Calculated properties

At the r2SCAN+rVV10 level, tetragonal SrPdBr4 (I-4m2) shows an energy above the convex hull of 78 meV per atom, a crystal binding energy relative to isolated atoms of 3.39 eV atom⁻¹ and a crystal density of 4.39 g/cm^3.
According to r2SCAN, tetragonal CaMg8Pd4 (I4/mmm) has a n(Pd 4d) per atom summed over filled states of 9.6 and a barycentre of the filled part of the Pd 4d band referenced to the Fermi energy of -3.17 eV.
At the r2SCAN + SOC level, K4W2OCl10 (I4/mmm) shows a MAE density of -3.50 MJ/m³ and a magneto-crystalline anisotropy energy E_MCA of -4.8 meV per magnetic atom.
At the r2SCAN level, Mg3Pt2In (Fd-3m) shows a reflectance at 450 nm of 54 %, a reflectance at 550 nm of 65 %, a reflectance at 633 nm of 65 % and a reflectance at 650 nm of 65 %.